DFT results

Formula, Space group, System, Functional, Remark, Result, experimental value
LuGe2TaO8, I-4, -, r2SCAN+D3(BJ)-ATM, -, atomic volume 10.3 Å3/atom, -
chalcopyrite CuInS₂, -, ε_biax = -2% in the (100) plane, HSE06, -, calculated band gap 1.30 eV, "unstrained CuInS2 (tetragonal, I-42d): band gap 1.5 eV (direct)"
KBiZr2O6, P4mm, -, PBEsol, doubtful, orientationally averaged effective hole mass (harmonic average) 1.899 m_0, -
Ba3SrC8, C2, -, PET-OMat-S (machine-learned potential), -, atomic volume 22.7 Å3/atom, -